DFT results

rev-vdW-DF2 predicts that PbSi3C3Sn [No. 156] has a density ρ of 6.072 g cm⁻³, a mean nearest-neighbour distance of 2.064 Å, a lattice constant a of 3.137 Å, a lattice constant c of 14.31 Å and an avg. 1NN shell distance (Pb site) of 2.811 Å. GGA-PBE gives a two-dimensional (2D) nanosheet of TaSe2 (tantalum(IV) selenide) (in the unit cell of MoSe2) a DOS within ~0.2 eV of EF of 0.956 states/eV per atom. GGA-PBE gives GaAlN2 [No. 8] (remark: doubtful: it includes the strain energy of another functional's geometry) a heat of formation of -0.91 eV atom⁻¹. DFT-LDA predicts that ZrTiSi2 [No. 26] ([001] axis strained by +2%, remaining dimensions unchanged) has a theoretical band gap Eg of 0.00 eV. r²SCAN gives NaBiTe2 [P4/mmm] a V/N of 31.8 Å³/atom. r²SCAN predicts that Ba2ZrSnO6 [P4/mmm] (remark: doubtful: it includes the strain energy of another functional's geometry) has a heat of formation of -3.10 eV atom⁻¹. PBEsol0 gives Ge13Si [No. 160] (-3% (10-10) biaxial strain) a theoretical Eg (direct) of 1.151 eV. GGA-PBE gives MgCdZnO3 [No. 156] (uniaxial strain ε = +3% along [0001]) (remark: without LO-TO splitting) an ω_max(Γ) of 549 cm^-1. r²SCAN gives Ag3SBr [R3] a lattice constant a of 6.764 Å, a lattice constant c of 8.466 Å, a density ρ of 6.468 g cm⁻³, a mean nearest-neighbour distance of 2.583 Å and a smallest separation between any silver atom and another atom of 2.510 Å. PBE+D3(BJ) gives GaBNAs [No. 187] (uniaxial strain ε = +2% along [11-20]) a lattice constant a of 3.294 Å, a lattice constant c of 6.762 Å, a density ρ of 4.371 g cm⁻³, a mean nearest-neighbour distance of 1.905 Å, a shortest B–neighbor distance in the first coordination shell of 1.905 Å and a distance from boron to the furthest atom in its first coordination sphere of 1.919 Å. GGA-PBE predicts that In2GaAlSe6 [No. 146] ([0001] axis strained by +3%, remaining dimensions unchanged) (remark: doubtful) has a DOS within ~0.2 eV of EF of 0.024 states/eV per atom. GGA-PBEsol gives a sheet of Sb2Ge3O9 (+1.5% uniaxial strain in its plane, at right angles to a shortest lattice vector, other dimensions held) a theoretical Eg (direct) of 4.059 eV.